AlSnTe3 in P-31m by rVV10 -> minimum optical phonon frequency ω_min at the Γ point (imaginary modes negative) 21.00 cm⁻¹
stannite Cu2ZnGeS4 in I-42m, -1.5% isotropic strain within the (001) plane by LDA -> minimum optical phonon frequency ω_min at the Γ point (imaginary modes negative) 83.34 cm⁻¹
BaMg4Ga2Al in P4/mmm by HSE06 -> minimum optical phonon frequency ω_min at the Γ point (imaginary modes negative) 83.70 cm⁻¹
LaNaO2 in R-3m by PBEsol -> minimum optical phonon frequency ω_min at the Γ point (imaginary modes negative) -56.25 cm⁻¹
SrLaPt2Ge6 in Amm2 by PBEsol -> minimum optical phonon frequency ω_min at the Γ point (imaginary modes negative) 71.88 cm⁻¹
ZnS in P3m1 by HSE06 -> minimum optical phonon frequency ω_min at the Γ point (imaginary modes negative) 33.72 cm⁻¹
Mg4Zn2S4TeSe in Cm, +3% shear strain between [001] and [010] by PBEsol -> minimum optical phonon frequency ω_min at the Γ point (imaginary modes negative) 56.84 cm⁻¹
GdSnO in P4/nmm by HSE06 -> minimum optical phonon frequency ω_min at the Γ point (imaginary modes negative) 41.82 cm⁻¹